Calculated properties

compound  case  functional  remark  result
V_O near the SiO2/Si(001) interface, model 2  1.4 Å into the amorphous SiO2 from interface 1, total charge +1, reaction: Si-H-Si → Si-Si + H on a nearby anion  r2SCAN + harmonic transition-state theory  one path at one site in one model; only H's modes are counted; no tunnelling; not checked against measurements  k_H/k_D for the forward reaction at 125 °C 1.9; k_H/k_D for the forward reaction at 400 °C 1.6; hydrogen/deuterium rate ratio of the back reaction at 125 °C 4.8; hydrogen/deuterium rate ratio of the back reaction at 400 °C 2.7
a Si dangling bond (backed by two Ge and one O) near the interface of HfO2/SiO2 on Si0.75Ge0.25(001) strained to Si  0.4 Å into the Si0.75Ge0.25 from interface 4, the lower (001) face of Si0.75Ge0.25 against SiO2, total charge 0, reaction: Si• + H2O → Si-OH + H  r2SCAN + harmonic transition-state theory  one path at one site in one model; the released atom ends up bonded, not free; only H's modes are counted; no tunnelling; not checked against measurements  k_H/k_D for the forward reaction at 125 °C 6.7; k_H/k_D for the forward reaction at 400 °C 3.1